First-principles data

We ran PBEsol on r²SCAN+rVV10 geometries on a free-standing (-101) film of 5 cation layers cut from monoclinic (P21/c) ZrO2 (bare) (remark: not checked against measurements) and found that its surface energy (mean of both faces) is 1.34 J/m2, its energy relative to the bulk monoclinic (P21/c) phase is 591.2 meV per cation and its magnitude of the difference between its faces' vacuum levels is 0.00 eV. We ran r²SCAN+rVV10 on a freestanding (010)-oriented Hf₀.₅Zr₀.₅O₂ thin film 6 cation layers thick, cut from the ferroelectric orthorhombic Pca2_1 phase (polar axis c, Hf and Zr in alternate planes, at -1.5% biaxial strain, bare) (remark: not checked against measurements) and found that its surface energy (mean of both faces, relative to the equally strained crystal) is 2.28 J/m2, its energy relative to the bulk monoclinic (P21/c) phase without strain is 669.0 meV per cation, its energy of the equally strained crystal that it was cut from relative to the bulk monoclinic (P21/c) phase without strain is 58.9 meV per cation and its magnitude of the difference between its faces' vacuum levels is 0.00 eV. When a free-standing (112) film of 8 cation layers cut from tetragonal (P42/nmc) HfO2 (indexed on a 3.6 × 3.6 × 5.2 Å cell, with 3 HCl taken up on each face per 36 Å² cell) is calculated with r²SCAN on r²SCAN+rVV10 geometries (remark: not checked against measurements; it may have no barrier to the lower form; only metastable), the surface energy (mean of both faces, relative to the crystal and free HCl at 0 K) is -0.16 J/m2, the energy relative to the bulk monoclinic (P21/c) phase and free HCl at 0 K is 101.4 meV per cation and the energy change from the bare film (per HCl taken up, negative if favorable) is -1.511 eV. When a free-standing (10-10) film of 12 cation layers cut from α (corundum, R-3c) Al2O3 (indexed on a 4.8 × 4.8 × 13.0 Å cell, in-plane lattice relaxed, with areas as cut, bare) is calculated with r²SCAN+rVV10 (remark: not checked against measurements), the surface energy (mean of both faces) is 2.62 J/m2, the energy relative to the bulk α (corundum, R-3c) phase is 419.5 meV per cation and the magnitude of the difference between its faces' vacuum levels is 0.00 eV. When a free-standing wurtzite (P6_3mc) AlN(101̄0) slab with 5 cation layers (bare) is calculated with PBEsol on r²SCAN+rVV10 geometries (remark: not checked against measurements), the surface energy (mean of both faces) is 2.39 J/m2, the energy relative to the bulk wurtzite (P63mc) phase is 460.6 meV per cation and the magnitude of the difference between its faces' vacuum levels is 0.00 eV. When an unsupported 6-cation-layer slab model of the rutile (P42/mnm) TiO₂ (100) surface (at +2% biaxial strain, bare) is calculated with HSE06 on r²SCAN+rVV10 geometries (remark: not checked against measurements), the surface energy (mean of both faces, relative to the equally strained crystal) is 0.70 J/m2 and the magnitude of the difference between its faces' vacuum levels is 0.00 eV.